{"compound": "cubic Ru", "space_group": "Fm-3m, cubic", "system": "boron interstitial at a coherent twin boundary (CTB) lying on (111)", "method": "r²SCAN", "remark": "not checked against measurements", "segregation energy at the lowest-energy site in the fault (negative = bound) [eV]": 0.845, "segregation energy at the lowest-energy site near the fault (negative = bound) [eV]": 0.032}
{"compound": "tetragonal (P42/nmc) ZrO2 with Lu on 6.25% of the cation sites and compensating vacancies on 1.56% of the O sites", "system": "clamped to the polar phase's (111) plane at +2% biaxial strain, in its own lowest orientation, one quasi-random Zr30Lu2O63 cell", "method": "r²SCAN+rVV10", "remark": "the tetragonal cell is distorted, and is tetragonal only on average", "cell volume normalised by the number of cation sites [Å³]": 34.36, "average in-plane stress (positive = tensile, negative = compressive) [GPa]": 3.9}